r2SCAN meta-GGA predicts that potassium diuranate (K₂U₂O₇) (Imma, No. 74) has a computed least direct gap with spin-orbit coupling of 1.74 eV.
r²SCAN+rVV10 gives Hg₂GeI₆ (C2/m, No. 12) a mean Bader charge (Hg) of 0.44 e, a mean Bader charge (Ge) of 0.76 e and a mean Bader charge (I) of -0.28 e.
r²SCAN+U predicts that KCo(SO4)2 (P-1) has a net moment of 0.00 μB/atom.
r²SCAN+rVV10 gives C₇H₁₁ClN₂O₂S (P1̄, No. 2) an electrons per atom (filled shells, N 2p) of 3.5, a band centre from the valence band top (filled shells, N 2p) of -5.05 eV, an electrons per atom (filled shells, S 3p) of 3.7, a band centre from the valence band top (filled shells, S 3p) of -2.61 eV, an electrons per atom (filled shells, Cl 3p) of 5.7 and a band centre from the valence band top (filled shells, Cl 3p) of -0.46 eV.
r2SCAN meta-GGA predicts that OsBe₄Si (F4̄3m, No. 216) has a states at Fermi level with spin-orbit coupling of 0.005 per eV per atom and a cohesive energy with spin-orbit coupling of 4.95 eV/atom.
r2SCAN meta-GGA predicts that Ba2Ag2In3 (C2/m) has a resistivity times mean free path along worst axis of 30.5 ×10⁻¹⁶ Ω m².
r²SCAN + spin-orbit coupling predicts that Na₂MgI₂Br₂ (Cmmm, No. 65) has a valence spin splitting of 0.00 meV, a valence spin splitting coefficient α of 0.00 eV Å, a conduction spin splitting of 0.00 meV and a conduction spin splitting coefficient α of 0.00 eV Å.
r2SCAN meta-GGA gives SrPdInGa (R3m, No. 160) a reflectance (450 nm) of 32 %, a reflectance (550 nm) of 56 %, a reflectance (633 nm) of 58 % and a reflectance (650 nm) of 60 %.